Computed values

With r2SCANh, we obtain for Rb2WO4 [Pnma, orthorhombic] (remark: without LO-TO splitting) a highest phonon wavenumber at q = 0 (without LO–TO splitting) of 962 cm^-1.